With HSE06 hybrid DFT, we obtain for Mo on W's site in free-standing monolayer WSe2 (2H) under 2% biaxial tension (remark: a lower bound, as the guest's own compounds aren't counted; not checked against measurements) a neutral defect formation energy (W-rich, Mo from bcc Mo) of -0.38 eV and a neutral defect formation energy (Se-rich, Mo from bcc Mo) of -2.29 eV.

Calculations on Mg on Mo's site in free-standing monolayer 2H-MoSe2 with HSE06 hybrid DFT (remark: a lower bound, as the guest's own compounds aren't counted; not checked against measurements) yield an uncharged-defect formation energy (Mo-rich, μ_Mg from bulk hcp Mg) of 3.33 eV and an uncharged-defect formation energy (Se-rich, μ_Mg from bulk hcp Mg) of 1.02 eV.